Computed values

[DFT-PBE] hawleyite (cadmium sulfide) (remark: doubtful): mean electronic dielectric constant ε∞ = 6.282, mean long-wavelength refractive index = 2.506 [observed: electronic permittivity 5.27 (zincblende), refractive index 2.5 (hawleyite, at 589 nm)]
[DFT-PBEsol] Na2Cd3Te4 (space group No. 215), pressurized to 0.5 GPa (remark: doubtful): mean electronic dielectric constant ε∞ = 7.447